DFT results

Task: estimate the RPBE result for grain boundary diffusion of B along the Σ5 (310)[001] symmetric tilt grain boundary in fcc Cu (remark: the same calculation in r2SCAN missed its lab check).
Answer: interstitial B E$_{m}$ ∥ [001] 0.96 eV and interstitial B E$_{m}$ ∥ [1$\bar{3}$0] 1.28 eV

Task: estimate the RPBE result for B migration along the Σ9 (221)[1$\bar{1}$0] symmetric tilt GB of bcc Mo (remark: the same calculation in r2SCAN missed its lab check).
Answer: interstitial B E$_{m}$ ∥ [1$\bar{1}$0] 1.38 eV and interstitial B E$_{m}$ ∥ [11$\bar{4}$] 2.02 eV